Computed values

Task: estimate the r²SCAN result for orthorhombic strontium copper silicide Sr3Cu2Si3 (Cmcm).
Answer: average Bader volume per Sr atom 20.0 Å3, average Bader volume per Cu atom 20.8 Å3 and average Bader volume per Si atom 29.7 Å3

Task: estimate the r²SCAN shifted to the HSE06 gap result for monoclinic calcium lanthanum silver sulfide Ca2LaAgS4 (P2/m).
Answer: refractive index at 589 nm in a direction 40° from the a axis 2.42, refractive index at 589 nm for light polarized along b 2.44 and principal index of refraction at λ = 589 nm with vibration direction 21° from c 2.49

Q: What does r²SCAN shifted to the HSE06 gap give for rhombohedral sodium uranium ruthenium nitride Na4U3RuN8 (R-3m)?
A: The calculated onset energy in excess of the band gap Eg is 0.13 eV, the lowest photon energy with direct absorption coefficient α_dir ≥ 10 μm⁻¹ is 1.66 eV, the direct contribution to the absorption coefficient at 589 nm is 13 per μm and the ideal solar cell efficiency for a 0.5 μm thick absorber with direct absorption only is 30.3 %.

Task: estimate the r²SCAN result for tetragonal V-Ni-Ru compound V2NiRu (P4/mmm).
Answer: bare plasma frequency ωpl 4.36 eV, Fermi-surface rms average of vF 3.15 ×10⁵ m/s, product of resistivity and mean free path 9.08 ×10⁻¹⁶ Ω m², minimum plasma energy ħω_p 3.85 eV, largest principal plasma frequency 5.25 eV and ρλ along the most favorable axis 6.66 ×10⁻¹⁶ Ω m²